First-principles data

Formula & Space group & Theory & Remark & Result \\
\hline
trigonal Se8Sn3Zr & #164 & PBE+D3(BJ) & - & volume 25.3 Å³/atom \\
NiPdSi2 & P21/m & RPBE & doubtful: it includes the strain energy of another functional's geometry & energy of formation -0.44 eV/atom \\
orthorhombic AlB3N3Sb & #25 & revPBE+D3(BJ) & - & volume 16.7 Å³/atom \\
NbMoO5 & Amm2 & HSE06 hybrid DFT & - & net moment 0.10 μB/atom \\